amorphous InGaZnO4, O atom (bonded to 3 In and 1 Zn; 2.58 Å from the defect) at an O vacancy holding one H (charge +1; as H on metal; the missing O was bonded to 2 In and 2 Zn; nearest metals In at 2.0 Å, Zn at 2.2 Å, Zn at 2.2 Å, In at 2.6 Å and Zn at 3.2 Å) / LAK on r²SCAN geometries (remark: such values missed their lab check; a learned potential made the glass; the sign means little, as η is near 1) / C_Q(¹⁷O): 2.40 MHz